r2SCAN predicts that MgTi3N (space group Pm-3m) has a magnetic moment of 0.00 μB per atom.
PBEsol predicts that Sn4P3 (space group R-3m) has a magnetic moment of 0.00 μB per atom.
r2SCANh predicts that La2(N3)NF2 (space group C2/m) has a magnetic moment of 0.00 μB per atom.
r2SCAN+rVV10 gives Cs3K2SnP3 (space group P21/c) a magnetic moment of 0.00 μB per atom.
r2SCAN predicts that ordered Ge0.875Si0.125 (space group Pm) has a magnetic moment of 0.00 μB per atom.
r2SCAN gives Pd4CuH2 (space group C2/m) a magnetic moment of 0.00 μB per atom.
r2SCAN+rVV10 gives ZnCoS2 (space group R3m) a magnetic moment of 0.00 μB per atom.
r2SCAN+U predicts that Cu3Ga2AlO6 (space group P63/mcm) has a magnetic moment of 0.00 μB per atom.
r2SCAN gives BaLaAlTiO6 (space group F-43m) a magnetic moment of 0.00 μB per atom.
r2SCAN+rVV10 gives MgAl2GeSe2 (space group I-4m2) a magnetic moment of 0.00 μB per atom.
r2SCAN gives ZnBe3Se4 (space group P-43m) a magnetic moment of 0.00 μB per atom.
r2SCAN+D4 predicts that W2Si3As3SeS3 (space group P-6) has a magnetic moment of 0.00 μB per atom.
r2SCAN predicts that ZnPt3O6 (space group Cmmm) has a magnetic moment of 0.00 μB per atom.
r2SCAN+rVV10 gives Lu2PSe (space group I4_1/amd) a magnetic moment of 0.00 μB per atom.
r2SCAN predicts that Lu2TlC (space group P6_3/mmc) has a magnetic moment of 0.00 μB per atom.
r2SCAN predicts that LiCd3 (space group Pm-3m) has a magnetic moment of 0.00 μB per atom.
r2SCAN predicts that ThIrSb (space group Pnma) has a magnetic moment of 0.00 μB per atom.
PBEsol gives HfB4 (space group P4/mbm) a magnetic moment of 0.00 μB per atom.
HSE06 predicts that Hf2TiNb3O9N3 (space group P2_1) has a magnetic moment of 0.00 μB per atom.
r2SCAN+U predicts that BaMn2VO4(AsO4) (space group R3) has a magnetic moment of 0.00 μB per atom.
PBEsol predicts that Li6Al2Si (space group P-3m1) has a magnetic moment of 0.00 μB per atom.
r2SCAN+U gives MnTiGeO5 (space group P-1) a magnetic moment of 0.00 μB per atom.
r2SCAN gives Cu2BeGeS4 (space group I-42m) a magnetic moment of 0.00 μB per atom.
r2SCAN predicts that half-Heusler MgAuSn has a magnetic moment of 0.00 μB per atom.